DFT results

* V$_{2}$AgO$_{6}$ (vanadium silver oxide) (P$\bar{1}$, triclinic): HSE06 calculated band gap 1.85 eV
* Fe-Ga-Al compound FeGa$_{2}$Al$_{6}$ (P$\bar{6}$2m, hexagonal), (10$\bar{1}$0) surface, 18.2 Å thin film: r2SCAN net spin moment 0.09 Bohr magnetons per atom
* orthorhombic RuB$_{2}$ (110), 4.9 Å thin film: r2SCAN density of electronic states g(E) within roughly 0.2 eV on either side of the Fermi level 0.374 states/eV per atom
* Ti$_{6}$Al$_{2}$O (titanium aluminum oxide), (0001) film, around 9 Å in thickness, indices relative to the ordered structure's axes, outermost Ti exchanged for Zr: r2SCAN (remark: doubtful) work function 4.17 eV
* ordered Cs$_{0.5}$Rb$_{1.5}$PdH$_{2}$ (Amm2, orthorhombic): LDA (remark: doubtful) harmonic average of the effective mass of holes over crystal directions 2.502 m_0
* ordered Cd$_{0.75}$Zn$_{0.25}$S (Cc, monoclinic), neutral missing Cd atom (site 3 of 3), simulation box of 32 atoms: HISS calculated largest gap near E$_{F}$ 1.290 eV, calculated highest occupied to lowest unoccupied eigenvalue gap 0.353 eV, M$_{tot}$ per cell 2 Bohr magnetons, largest atomic spin magnetic moment 0.530 Bohr magnetons
* ScGeSe (100) (P4/nmm, tetragonal), 11.0 Å thin film: r2SCAN work function 4.43 eV
* MgHgSi2As4 (I-4), Sb substituting for Si (site 2 of 2), 1 in 16: r2SCAN unit cell dimension a 5.935 Å, lattice parameter c 10.93 Å, ΔV/V (per-atom volumes) 1.674 %
* MnGa$_{2}$O$_{4}$ (manganese gallium oxide) (C2/m, monoclinic), (110) surface, 14.3 Å thin film: r2SCAN+rVV10 (remark: not the ground state) ionization potential (IP) 4.61 eV
* LaAuS$_{2}$ (lanthanum gold sulfide) (R$\bar{3}$m, rhombohedral), (10$\bar{1}$0) surface, 7.7 Å thin film: N12-SX electron affinity χ 3.83 eV
* La-Co compound La$_{3}$Co (Pnma, orthorhombic): vdW-DF2 density of electronic states g(E) within roughly 0.4 eV on either side of the Fermi level 1.215 states/eV per atom
* Hf-Co-Au compound Hf$_{2}$Co$_{2}$Au (P4/mbm, tetragonal), (101) surface, 10.2 Å thin film: HISS calculated band gap 0.00 eV